Computed values

* WCl5 on the fluorinated (111) surface of bixbyite In2O3 carrying 3.4 bridging F atoms per nm², coverage 0.56 per nm², intact: r2SCAN+rVV10 (remark: partly dissociated, with a bond stretched by over 18%; the gap nearly closes, so it's sensitive to the cell and method; a bond of the surface opens) shortest bond from adsorbate Cl to surface In 2.54 Å, shortest bond from adsorbate W to surface O 1.75 Å, largest change in W-Cl bond length on adsorption 0.549 Å